DFT results

the gas-phase dissociation Y(OH)3⁺ → Y(OH)2⁺ + OH / ωB97M-V//ωB97X-D3(BJ) (remark: not checked against measurements) / D(0 K): 1.23 eV
zinc-blende InP (F-43m), Sb on In's site, charge +2, no free-carrier scattering, 1e20 defects/cm³ / r2SCAN + T-matrix and Boltzmann transport (remark: this method missed its lab check on dopants that give free carriers) / average phonon-defect scattering rate at 0.5 THz due to the mass difference only: 0.00019 ns⁻¹ / average phonon-defect scattering rate at 1 THz due to the mass difference only: 0.0046 ns⁻¹ / average phonon-defect scattering rate at 1.5 THz due to the mass difference only: 0.060 ns⁻¹ / average phonon-defect scattering rate at 2 THz due to the mass difference only: 0.44 ns⁻¹ / average phonon-defect scattering rate at 3 THz due to the mass difference only: 0.40 ns⁻¹
gas-phase reaction Se(SiMe3)2 → Se(SiMe3) + SiMe3 / a collision-limit estimate on r2SCAN-D4//PBE0-D3(BJ) (remark: not checked against measurements) / log10(k∞,max/s⁻¹) at 200 °C: -16.7 / log10(k∞,max/s⁻¹) at 300 °C: -10.4 / log10(k∞,max/s⁻¹) at 400 °C: -5.9
low-density non-crystalline InGaZnO4 (mass density 5.53 g/cm³), In atom (neighbours O at 2.16, 2.19, 2.21, 2.21, 2.23 and 2.32 Å; nearest metal Zn at 3.04 Å), defect-free, quenched sample 2 / HSE06 ΔSCF on r2SCAN geometries (remark: not checked against measurements; a learned potential made the glass) / core-electron binding energy shift ΔCEBE of In 3d from the In mean in the defect-free film: 0.18 eV
the reaction HCl* → Cl* + H* on Rh(111) precovered with 6.0 N per nm², 1.01 nm² cell / rev-vdW-DF2 (remark: this method missed its lab check on clean surfaces' barriers; the layer rearranges into a lower form than its reference; the layer has a lower arrangement that the search missed) / ETS − E(separately adsorbed products): 0.69 eV
alpha-aluminum(III) oxide, W(i), charge +1, spin 1/2, about Ci symmetry, nucleus: W with 6 O at 2.13 to 2.15 Å and 2 Al at 2.28 Å, part of the defect and with the most spin / r2SCAN on HSE06 geometries (remark: transition-metal guests' couplings missed their lab check; the orbital term is left out, and may be large; the isotropic part lacks core polarization; in a test radical the isotropic part was over 25% off the all-electron value) / ¹⁸³W anisotropic HFCC (A∥ − A_iso)/2: 17.9 MHz
the gas-phase dissociation ZrCp(NMe2)2⁻ → ZrCp(NMe2) + NMe2⁻ / ωB97M-V//ωB97X-D3(BJ) (remark: not checked against measurements; a ground state's spin is unsure; more diffuse functions might bind the anion more; the ion is at best metastable) / D(0 K): 3.41 eV
gas-phase dissociative ionization e⁻ + ZnEt(vinyl) → ZnEt + C2H3⁺ + 2 e⁻ / ωB97M-V//ωB97X-D3(BJ) (remark: not checked against measurements) / minimum energy thermochemically required for the reaction at 0 K: 11.87 eV
Cl⁻ production by DEA to gas-phase SiH2Cl with SiH2 as the neutral fragment / B2GP-PLYP-D3(BJ)//ωB97X-D3(BJ) (remark: not checked against measurements) / minimum energy thermochemically required for the reaction at 0 K: 0.21 eV
gas-phase reaction Ti(NH2)(OMe)3 → Ti(NH2)(OMe)2 + OMe / PBE0-D3(BJ) (remark: not checked against measurements) / bond dissociation enthalpy at 298 K: 374.0 kJ/mol / ΔS(298 K, 1 bar) for the reaction: 167 J/(mol K)
Mo adatom on a free-standing GaS monolayer containing a single top-layer S vacancy / RPBE on r2SCAN+rVV10 geometries (remark: not checked against measurements; assumes that the spin changes freely) / ΔE‡ for passage through the sheet from the most stable site: 4.00 eV
gas-phase dissociative electron attachment e⁻ + IrCp(PMe3) → IrCp⁻ + PMe3 / B2GP-PLYP-D3(BJ)//ωB97X-D3(BJ) (remark: not checked against measurements) / minimum energy thermochemically required for the reaction at 0 K: 2.00 eV
aqueous conversion of [MoO2(C3H5O3)(OH)(H2O)] (distorted octahedral, singlet, ligand bound by 1 alcohol O and 1 carboxyl O, protonated at carboxyl O) to [MoO(C3H4O3)(OH)2(H2O)] (octahedral, singlet, ligand bound by 1 alcohol O and 1 carboxyl O), balanced by liquid water; ligand, in any protonation state: L-lactate / PBE0-D3(BJ)/SMD//B3LYP-D4 with no outer waters (remark: not checked against measurements) / ΔG°(25 °C): 7.7 kJ/mol
porous organosilicate glass (SiCOH) with two methyl groups to three Si (modelled as Si27C18O45H54), reaction Si-O + HF → Si-F + H-O of one molecule with one Si-O bond, at one 1.62 Å bond picked as typical, with the attacked Si bonded to 3 O and 1 C, and the leaving O to 2 Si at an angle of 139° to the bond, before the molecule comes / r2SCAN+rVV10 (remark: the glass is a bond-switching model) / atoms-in-molecules (AIM) charge on the Si undergoing attack: 3.16 e / Bader charge on the leaving O atom: -1.64 e
trisilylamine adsorbed on Mo(110), with half a layer of O in threefold hollows (2×1), coverage 0.89 per nm², intact / rev-vdW-DF2 (remark: at best metastable, as a reacted form is lower in r2SCAN+rVV10) / length of the shortest adsorbate-to-surface H-Mo bond: 1.99 Å
cleavage of the Si–Si bond in the Si cluster model SiH2(SiH3)-SiH3 by aqueous F⁻, 3 further explicit waters, etchant at 1 mol/L, associative path / ωB97M-V/SMD//B3LYP-D4 (remark: this method missed its lab check) / relative Gibbs energy of the pre-reactive complex (25 °C, separated reactants as zero): 35.6 kJ/mol / Gibbs energy of activation Δ‡G for TS1 measured from the isolated reactants (formation of the Si-F bond, 25 °C): 66.8 kJ/mol / Gibbs free energy of the first intermediate (adduct) relative to the separated reactants at 25 °C: 59.1 kJ/mol / ΔG(separated reactants → Int2) at 25 °C, with the bond cleaved and a new substituent on the central atom: 93.2 kJ/mol / third transition-state free energy at 25 °C for silicon–oxygen bond formation with hydrogen transfer, referenced to infinitely separated reactants: 97.1 kJ/mol / Gibbs free energy of the product complex relative to the separated reactants at 25 °C: -33.2 kJ/mol
Li2AgSn (No. 216), r2SCAN structure / DFT-PBEsol / resistivity–mean free path product, constant-λ approximation: 12.1 ×10⁻¹⁶ Ω m²
amorphous In-Ga-Zn oxide (In:Ga:Zn = 3:1:1), O atom (neighbours Ga at 1.84 Å (which has 4 O), Zn at 2.04 Å (4 O), Zn at 2.07 Å (5 O), In at 2.15 Å (6 O)), defect-free, quenched sample 2, 1 eV broadening, energy scale calibrated to ZnO's measured peak / r2SCAN with half a core hole (remark: such values missed their lab check; a learned potential made the glass) / photon energy at which the O K-edge absorption cross section first reaches 0.25 Mb: 532.76 eV / O K-edge absorption centroid position in the 528–548 eV window: 538.95 eV / energy position of peak 1 of 2 in the O K-edge X-ray absorption near-edge structure: 534.8 eV / energy of the 2nd of 2 maxima in the oxygen K-edge X-ray absorption spectrum: 537.8 eV
pristine Ru(0001), HfCl4 adsorbed on a full inhibitor layer of bis(dimethylamino)dimethylsilane (bound by SiMe2(NMe2)2 → SiC6H17N2* + ½ H2; 1.9 per nm²), less one molecule per cell,, 1.57 nm² cell, gas at 10 Pa / transition-state theory on r2SCAN+rVV10 (remark: not checked against measurements; with estimated vibrations) / log10(equilibrium coverage) of the molecularly adsorbed species at 250 °C, as a fraction of sites and with reactions neglected: 0.0
a single Ru adatom on Co(0001) with a quarter monolayer of S / transition-state theory on r2SCAN+rVV10 with RPBE's prefactor (remark: not checked against measurements; the added element's arrangement is assumed) / hop frequency per pathway in the easiest direction at 25 °C: 6.5 s⁻¹ / hop frequency per pathway in the easiest direction at 100 °C: 1600 s⁻¹ / hop frequency per pathway in the easiest direction at 250 °C: 820000 s⁻¹ / hop frequency per pathway in the easiest direction at 400 °C: 2.6e+07 s⁻¹
the gas-phase dissociative ionization e⁻ + RuF2(CO)4 → RuF(CO)4 + F⁺ + 2 e⁻ / ωB97M-V//ωB97X-D3(BJ) (remark: not checked against measurements) / minimum energy thermochemically required for the reaction at 0 K: 21.42 eV
quartz (silicon(IV) oxide) (No. 154), Sc(Si), net spin 2 μB at charge +1 and 1 μB at charge 0, in a metastable form at charge +1 / DD-r2SCAN (remark: the same atoms are lower as another defect; such values missed their lab check) / PL FWHM (0 K, electron capture, initial charge +1): 0.78 eV
V_O with 2 N substituted for 2 adjacent O near the amorphous SiO2/amorphous InGaZnO4 interface (model 2), 6.6 Å into the amorphous InGaZnO4 from interface 1 / DFT-HSE06 (remark: one site in one model; shallow levels aren't counted; the defect moves or rebonds away from this site; includes a wider rearrangement of the stack) / stable charge state at the a-InGaZnO4 VBM: 4 e / stable charge q with the Fermi energy at the amorphous InGaZnO4 conduction-band edge: 2 e
CH3NHCH2CH2N(CH3)CH3 adsorbed on the (111) facet of CoSi2 with Si as the terminating layer / optB88-vdW//rev-vdW-DF2 (remark: the same calculation in rev-vdW-DF2 missed its lab check on binding energies) / adsorption Gibbs free energy ΔG_ads(T, p) at T = 200 °C and p = 10 Pa, harmonic approximation: -0.18 eV / adsorption Gibbs free energy ΔG_ads(T, p) at T = 300 °C and p = 10 Pa, harmonic approximation: 0.13 eV / adsorption Gibbs free energy ΔG_ads(T, p) at T = 400 °C and p = 10 Pa, harmonic approximation: 0.44 eV
O vacancy with 2 added H atoms near the amorphous HfO2/amorphous SiO2 interface, 0.3 Å into the amorphous HfO2 from interface 1 / DFT-r2SCAN (remark: one site in one model; a lower structure may be missing; not checked against measurements) / E_reaction (passivation, H2 reservoir) at EF = E_midgap of amorphous HfO2, negative for exothermic: -0.33 eV
Al3Sc (Pm-3m), free-standing 0.47 nm diameter [110] nanowire, 6 atoms per repeat, as Al4Sc2 / DFT-r2SCAN (remark: this method missed its lab check on elements' work functions) / workfunction ϕ: 3.69 eV
the gas-phase dissociative ionization e⁻ + GaH3(AsH3) → GaH3⁺ (as loosely held pieces) + AsH3 + 2 e⁻ / B2GP-PLYP-D3(BJ)//ωB97X-D3(BJ) (remark: not checked against measurements) / minimum energy thermochemically required for the reaction at 0 K: 10.55 eV
hydrolysis of Si(CH3)(OH)2–NHSiH3 (a cluster mimicking SiCN) at the Si–N bond promoted by H3PO4(aq), 3 further explicit waters, etchant at 1 mol/L, associative path / LC-ωPBE-D3(BJ)/SMD//B3LYP-D4 (remark: this method missed its lab check) / relative Gibbs energy of the pre-reactive complex (25 °C, separated reactants as zero): 10.3 kJ/mol / Gibbs energy of activation Δ‡G for TS1 measured from the isolated reactants (formation of the Si-O bond, 25 °C): 44.9 kJ/mol / Gibbs energy of the addition intermediate at 25 °C measured from the isolated reactants: 32.5 kJ/mol / G(TS2) − G(separated reactants) for Si–N bond breaking with H transfer at 25 °C: 37.5 kJ/mol / Gibbs free energy of the product complex relative to the separated reactants at 25 °C: -18.6 kJ/mol
*Ta(C2H5)Br4 → *Ta(C2H4)Br4 + *H on Al3Ta(110) (Al-terminated) / rev-vdW-DF2 (remark: this method missed its lab check; the barrier may be too low, as DFT didn't follow the whole path) / forward barrier Ea,fwd, referenced to the adsorbed reactant: 0.54 eV
gas-phase dissociative ionization e⁻ + WCp(NO) → WCp⁺ + NO + 2 e⁻ / r2SCAN-D4//ωB97X-D3(BJ) (remark: not checked against measurements; a ground state's spin is unsure) / minimum energy thermochemically required for the reaction at 0 K: 10.50 eV
a-TiO2 (4.1 OH/nm²), reaction O-H* + Ti(NMe2)4 → O-Ti(NMe2)3* + HNMe2 (Ti(NMe2)4 = tetrakis(dimethylamido)titanium) at a full inhibitor layer of butanethiol (bound by BuSH + OH* → C4H9S* + H2O; 2.7 per nm²), 1.46 nm² cell, gas at 10 Pa / transition-state theory on optB88-vdW//r2SCAN+rVV10 (remark: not checked against measurements; a lower path may exist; a surface atom is drawn up, over an unknown barrier; from a constrained structure, not a true saddle; one patch of a glass that a learned potential made; the top may be a constrained point on the way into the layer; with estimated vibrations) / log10 k_fwd (k_fwd in s⁻¹, adsorbed reactant) at 250 °C: 3.6
homolytic cleavage of the Ca–I bond in gaseous CaI / r2SCAN-D4//ωB97X-D3(BJ) (remark: not checked against measurements) / ΔE_diss(0 K): 3.19 eV